According to transition-state theory on optB88-vdW//r2SCAN+rVV10, the reaction O-H* + PH3 → O-PH2* + H2 on amorphous Al2O3 with 7.2 OH per nm² (1.11 nm² cell, gas at 10 Pa) (remark: r2SCAN+rVV10 missed its lab check on sticking probabilities; one patch of a glass that a learned potential made; other bonds change too; the slab has a lower form) has a log10 of the reverse rate constant in s⁻¹ (250 °C) of -10.1 and a log10 of the reaction probability per collision (250 °C) of -21.8.